When LiScVF<sub>6</sub> [P4<sub>2</sub>nm] is calculated with r²SCAN+U, the formation energy is -3.6 eV/atom.

When BiTeSe [C2/m] is calculated with r²SCAN+rVV10, the formation energy is -0.3 eV/atom.

When La4In3Si [Pmm2] is calculated with r2SCAN, the formation energy is -0.7 eV/atom.

When EuRh<sub>3</sub>B<sub>2</sub> [P6/mmm] is calculated with r2SCAN, the formation energy is -0.7 eV/atom.

We ran r2SCAN on Nb<sub>9</sub>Ni<sub>4</sub>Si [I4/mcm] and found that its formation energy is -0.3 eV/atom.

We ran r2SCAN on La3RhSn [Pnma] and found that its formation energy is -0.8 eV/atom.

We ran r2SCAN on Tm<sub>2</sub>Co<sub>3</sub>Ga<sub>9</sub> [Cmcm] and found that its formation energy is -0.5 eV/atom.

We ran r2SCAN on CaAgBiS<sub>3</sub> [P2<sub>1</sub>/m] and found that its formation energy is -0.9 eV/atom.

We ran r²SCAN+U on NH4MoO3(IO3) [Pna21] and found that its formation energy is -1.0 eV/atom.

We ran r2SCAN on Gd<sub>2</sub>Cu<sub>2</sub>O<sub>2</sub>SeS [P4mm] and found that its formation energy is -2.2 eV/atom.

We ran r2SCAN on PdCrGeO<sub>6</sub> [P4<sub>2</sub>nm] and found that its formation energy is -1.5 eV/atom.

We ran r2SCAN on TiRhPdSn [I-4m2] and found that its formation energy is -0.7 eV/atom.

When (NH4)2FeCl5·H2O [Pnma] is calculated with r²SCAN+U+rVV10, the formation energy is -0.8 eV/atom.

We ran r²SCAN+rVV10 on La<sub>7</sub>PBr<sub>12</sub> [R-3] and found that its formation energy is -2.1 eV/atom.

We ran r²SCAN+rVV10 on C<sub>15</sub>H<sub>12</sub>Cl<sub>2</sub>N<sub>2</sub>O<sub>2</sub> [P-1] and found that its formation energy is -0.1 eV/atom.

We ran r²SCAN+rVV10 on PdO<sub>2</sub> [R-3m] and found that its formation energy is -0.5 eV/atom.

When RbNpTiO5 [C2/c] is calculated with r²SCAN+U, the formation energy is -3.0 eV/atom.

When LaFeP<sub>2</sub> [P4/nmm] is calculated with r2SCAN, the formation energy is -1.0 eV/atom.

We ran r²SCAN+U on Sr<sub>3</sub>CoNbO<sub>7</sub> [P1] and found that its formation energy is -2.8 eV/atom.

When CaCuP2O7 [P21/c] is calculated with r²SCAN+U, the formation energy is -2.5 eV/atom.

We ran r2SCAN on Zr<sub>4</sub>Ga<sub>5</sub>Al [P4/m] and found that its formation energy is -0.6 eV/atom.

When KCd<sub>2</sub>Zn<sub>2</sub>P<sub>3</sub> [R-3m] is calculated with r2SCAN, the formation energy is -0.3 eV/atom.

We ran r2SCAN on Na<sub>6</sub>AgF<sub>12</sub> [R-3] and found that its formation energy is -2.1 eV/atom.

We ran r2SCAN on Na2PuF8 [I4/mmm] and found that its formation energy is -3.0 eV/atom.